{"compound": "bare monoclinic HfO2(-111)", "system": "surface Hf atom (bonded to 6 O, and to F of the adsorbate; 1.3 Å below the adsorbate-free surface's top heavy atom) beside reacted HF (split into F (on Hf) and H (on O)), coverage 0.76 per nm²", "method": "r2SCAN+rVV10", "remark": "other products may be lower", "shortest Hf–O bond length [Å]": 2.11, "maximum Hf–O bond length [Å]": 2.29, "Hf(surface)-F(adsorbate) bond distance [Å]": 1.97}